First-principles data

Sr4Rh2Ga3 (space group #12); DFT-r2SCAN; unscreened Drude plasma energy: 3.00 eV; lowest of the three principal unscreened plasma energies: 2.49 eV; lowest plasmon energy ħω_pl: 10.77 eV; plasmonic FOM (−Re ε/Im ε) at 633 nm: 0.47; solar absorptance of an opaque sample: 45 %; luminous transmittance of a 10 nm thick film: 43 %
AgZnIn2 (space group R-3m); DFT-r2SCAN (remark: metallic, and in good metals electrons carry most of the heat); bulk modulus divided by modulus of rigidity: 4.85; longitudinal speed of sound: 3.09 km/s; transverse acoustic velocity: 1.24 km/s; average sound speed v_avg: 1.41 km/s; θ_Debye: 153 K; κ_min: 0.41 W/m-K
SrPt3O6 (space group #65); DFT-r2SCAN; elastic tensor component C44: 40.6 GPa; elastic tensor component C55: 41.8 GPa; elastic tensor component C66: 95.0 GPa
PrGaO3 (space group Pnma); DFT-r2SCAN (remark: 4f levels left out); dE_g/dP: 64.8 meV/GPa; calculated dE_g/d ln V: -11.7 eV; calculated direct-gap volume deformation potential a_V: -9.58 eV; bulk modulus: 180 GPa
CsAg3Cl4 (space group #65); r2SCAN+rVV10; atomic volume: 28.2 Å³/atom
K2NaPdF6 (space group I4/mmm); DFT-r2SCAN; average Bader charge of K: 0.91 e; average Bader charge of Na: 0.90 e; average Bader charge of Pd: 1.59 e; average Bader charge of F: -0.72 e
BiMgTaO5 (space group #14); DFT-r2SCAN; 2p orbital population per O atom (occupied states): 5.0; occupied O 2p band center relative to the valence band maximum: -2.28 eV
C17H17ClN2O (space group P-1); DFT-r2SCAN; r2SCAN gap without SOC: 2.91 eV
ZrRhAl (space group #189); DFT-r2SCAN; bulk elastic modulus: 159 GPa
W3NiRh4 (space group I4/mmm); DFT-r2SCAN; N_5d(E_F) of W in states/(eV·W atom): 0.63; N_3d(E_F) of Ni in states/(eV·Ni atom): 0.98; N_4d(E_F) of Rh in states/(eV·Rh atom): 0.47
K2Y4Cu4Se9 (space group #12); DFT-r2SCAN; dE_g/dP: -44.2 meV/GPa; calculated dE_g/d ln V: 2.20 eV; calculated direct-gap volume deformation potential a_V: 1.67 eV; bulk modulus: 49.8 GPa
Fr2HgF4 (space group #139); DFT-r2SCAN; m_h* (ab plane): 1.1 m_e